PdCuKF$_{6}$ in #3
functional: HSE06
calculated least direct gap: 2.10 eV

CoSrBaF$_{6}$ in #163
functional: r²SCAN+U
calculated least direct gap: 4.09 eV